DFT results

Formula; Space group; System; Functional; Remark; Result
Si(100)-(2×1), with one OH and one H on each dimer, and every OH on the same side of the row; -; reaction OH* + BuSH → SBu* + H2O (BuSH = butanethiol), 1.18 nm² cell; r2SCAN+rVV10; -; "H–O separation at the saddle point for the bond that forms 1.01 Å; Si–S separation at the saddle point for the bond that forms 2.62 Å; dTS(S–H) of the bond cleaved in the reaction 2.05 Å; dTS(Si–O) of the bond cleaved in the reaction 1.86 Å; minimum possible magnitude of the transition state's imaginary frequency 80 cm⁻¹; zero-point correction to the TS energy referenced to the separated reactants 0.07 eV"
free-standing 1T-SnSe2 monolayer with Se at the Sn site; -; -; HSE06; a charge is only barely stable; "q at EF = E_VBM + Eg/2 0.00 e; highest accessible stable charge state q 2 e; smallest stable q (signed) 0.00 e"
reaction Ru(EtCp)2(g) + 5 CH3CH2OH(g) → Ru(s) + 5 CH3CHO(g) + 7 C2H4(g); -; -; ωB97M-V with measured sublimation enthalpies; this method missed its lab check; ΔH(298 K) of reaction 6.16 eV
[1-210] symmetric tilt grain boundary with (10-14) boundary plane in hcp Os; -; -; RPBE; not checked against measurements; separation energy 4.58 J/m^2
vapor-phase ligand metathesis of Rh(CH2CHCH2)3 with AlI3 giving Rh(CH2CHCH2)2I and Al(CH2CHCH2)I2; -; -; PW6B95-D3(BJ)//ωB97X-D3(BJ); not checked against measurements; reaction enthalpy ΔHr (298 K) 36.5 kJ mol⁻¹
clean Mo(110) surface; -; reaction Ta(NMe2)5 → TaC8H24N4* + C2H6N* (Ta(NMe2)5 = pentakis(dimethylamido)tantalum), 1.12 nm² supercell; rev-vdW-DF2//r2SCAN+rVV10; "r2SCAN+rVV10 missed its lab check on barriers; the saddle may be that of another motion"; apparent barrier (transition state vs. separated reactants) -0.92 eV
OH-covered Cu2O(100) (5.6 bridging OH per nm²), a model for native Cu oxide; -; "reaction [C2H3O2]* + Hf(NMe2)4 → NMe2* + [C2H3O2]Hf(NMe2)3* (Hf(NMe2)4 = tetrakis(dimethylamido)hafnium) at a full inhibitor layer of acetic acid (bound by AcOH + OH* → C2H3O2* + H2O; 5.6 per nm²), 1.43 nm² supercell"; HSE06-D3(BJ)//r2SCAN+rVV10; "not checked against measurements; an unconfirmed saddle"; "apparent barrier (transition state vs. separated reactants) 1.10 eV; activation energy from the adsorbed state 1.43 eV"
clean Ir(111) surface; -; C atom (bonded to 3 F, and to Ir of the surface) of intact adsorbed CF3, adsorbed at a surface density of 0.98 × 10¹⁴ per cm²; RPBE ΔSCF on r2SCAN+rVV10 geometries; its lab check passed, but had no case like this; C 1s binding energy (referenced to the Fermi level, calibrated to one measured line) 289.14 eV
hydrogen interstitial in low-density a-InGaZnO4 with a density of 5.24 g cm⁻³; -; 168-atom cell, configuration 7; r2SCAN + transition-state theory; "a learned potential made the glass; the activation energy is too high, to judge by measurements"; "defect diffusivity at 100 °C in charge state +1, as log10(D in cm²/s) -18.9; defect diffusivity at 200 °C in charge state +1, as log10(D in cm²/s) -15.2; defect diffusivity at 300 °C in charge state +1, as log10(D in cm²/s) -12.8; defect diffusivity at 400 °C in charge state +1, as log10(D in cm²/s) -11.1"
amorphous In-Ga-Zn-O (In:Ga:Zn = 5:1:3); -; "In atom (bonded to 5 O; 2.87 Å from the defect) at interstitial H (charge +1; as a hydroxyl; nearest metals Zn at 2.2 Å, Ga at 2.4 Å, In at 2.5 Å, In at 2.8 Å and In at 2.9 Å)"; r2SCAN; "not checked against measurements; a learned potential made the glass; without the cell's charged background, about 0.2 eV higher per unit of positive charge; with the core hole its sign may differ"; "ΔEB(In 1s, initial state) with respect to the pristine-film In average 0.02 eV; initial-state In 1s core-level shift (CLS) from the same atom's binding energy in the pristine structure 0.05 eV"
an isolated pair of neutral Al and Cu atoms; -; lowest electronic state found, the interaction energy over the bare nuclei's repulsion; scalar-relativistic r2SCAN; not checked against measurements; "V(r)/[Z₁Z₂e²/(4πε₀r)] at a separation of 1.1 Å 0.00673; V(r)/[Z₁Z₂e²/(4πε₀r)] at a separation of 1.2 Å 0.00461; V(r)/[Z₁Z₂e²/(4πε₀r)] at a separation of 1.3 Å 0.00314; V(r)/[Z₁Z₂e²/(4πε₀r)] at a separation of 1.4 Å 0.00208; V(r)/[Z₁Z₂e²/(4πε₀r)] at a separation of 1.5 Å 0.00126; V(r)/[Z₁Z₂e²/(4πε₀r)] at a separation of 1.6 Å 0.000619"
alpha-silicon nitride; -; Ta in an interstitial position (Ta_i); HSE06; "a lower state may be missing; spin-orbit coupling matters here, and is left out; less sure for a partly filled d or f shell; a charge may not be stable; an unsure finite-size correction; the carriers may be the host's own; the host's gap may be too narrow; this method missed its lab check"; "E(-5/-3) - E_VBM 6.03 eV; E_CBM - E(-5/-3) 0.10 eV"
bare Ru(0001) versus methylated amorphous SiO2 (a model of SiOCH), with 2.8 Si-CH3 and 1.4 OH per nm²; -; "initial uptake of bis(2,4-dimethylpentadienyl)ruthenium after the inhibitor bis(dimethylamino)dimethylsilane (100 Pa; a layer with a one-molecule gap in each cell wherever it stays, which leaves SiOCH with none), precursor at 10 Pa"; transition-state theory on optB88-vdW//r2SCAN+rVV10 (no better than guessing on published processes); "r2SCAN+rVV10 missed its lab check on sticking probabilities; first steps on ideal surfaces, not a film's selectivity; one patch of a glass that a learned potential made; the slab may have a lower form; this approach missed its lab check on selectivity; uptake on Ru(0001) may be too high; uptake on SiOCH may be too low"; "log10(R_Ru(0001)/R_SiOCH) for uptake at 150 °C 7.7; log10(R_Ru(0001)/R_SiOCH) for uptake at 250 °C 6.9; log10(R_Ru(0001)/R_SiOCH) for uptake at 350 °C 5.8"
MgSiO3 glass; -; reaction Mg-O + HF → Mg-F + H-O of one molecule with one Mg-O bond, at one 3.05 Å bond picked as typical, with the attacked Mg bonded to 5 O, and the leaving O to 2 Si at angles of 77° and 149° to the bond, before the molecule comes; r2SCAN+rVV10; a learned potential made the glass; "net Bader charge of the magnesium atom under attack 1.72 e; Bader charge q(O) of the leaving atom -1.64 e"
cubic aluminum phosphide; F-43m, no. 216; (111) nanotwin three interplanar spacings thick, for the pair of bounding faces; PBEsol on r2SCAN geometries; -; fault-induced potential step ΔV (electron potential energy), crossing towards the cation face 0.064 eV
H-terminated Si(001)-(2×1) except at the reaction site; -; "reaction SnCl4(g) → SnCl3* + Cl* (dissociative adsorption; SnCl3 goes to the Ge atom and Cl to the Si atom) at the two atoms of one dimer (bare Si and bare Ge), 2.36 nm² surface cell"; r2SCAN+rVV10; not checked against measurements; energy of the product relative to the separated reactants -3.17 eV